When one CO molecule in low-density amorphous SiO₂ network is calculated with r²SCAN+rVV10 (remark: not checked against measurements; the glass is a bond-switching model), the solution energy at the lowest site (from the free gas, negative if bound, median over 5 cells) is -0.29 eV and the solution energy at the lowest site with zero-point energy (from the free gas, negative if bound, median over 5 cells) is -0.27 eV.